| Compound | Symmetry | System | Functional | Remark | Calculated E$_{gap}$ [eV] | lab value |
|---|---|---|---|---|---|---|
| InGaAlSb3 | P1 | Cm order | HSE06 | - | 0.00 | - |
| intermetallic AuAg$_6$ | R$\bar{3}$m | at 10 GPa | r²SCAN | - | 0.00 | - |
| Cd3Mg2Se4Te | Imm2 | - | evGW0@PBEsol | - | 1.72 | - |
| intermetallic HfFeAl$_5$ | P4/mmm | -3.6% biaxial strain in the (110) plane, other dimensions held | HSE06 | - | 0.00 | - |
| strontium iron sulfide (SrFe$_2$S$_6$) | P$\bar{3}$1m | - | optB86b-vdW+SOC | - | 0.00 | - |
| TaWIr6 | P-6m2 | - | HSE06 | - | 0.00 | - |
| germanium monoxide (GeO) | I4/m | - | HSE06@PBE | - | 2.11 | - |
| AsCdGaSe | R3m | - | GW (G0W0@r2SCAN) | - | 1.13 | - |
| plutonium (Pu) | Fddd | +1.2% biaxial strain in the (010) plane | r²SCAN | - | 0.00 | unstrained Pu (γ, orthorhombic, Fddd): band gap = 0 eV (metallic, no gap) |
| As4Se5 | P21/m | on the lattice of As4S5 | HSE12s | - | 1.89 | - |
| intermetallic Mn$_2$Fe$_3$Al$_4$ | P$\bar{3}$m1 | - | HSE06 | doubtful | 0.00 | - |
| tantalum selenide (TaSe$_5$) | Cmcm | +1% biaxial strain in the (100) plane | optB88-vdW | - | 0.00 | - |